Computed values

| compound | symmetry | method | VRH shear modulus G [GPa] | aggregate Young's modulus Y (VRH) [GPa] | ν$_{H}$ | polycrystalline longitudinal sound velocity [km s⁻¹] | polycrystalline transverse sound velocity [km s⁻¹] | Θ$_{D}$ (elastic) [K] |
|---|---|---|---|---|---|---|---|---|
| sodium cuprate(III) | C2/m | GGA-PBE | 30.41 | 78.63 | 0.293 | 5.073 | 2.747 | 396.3 |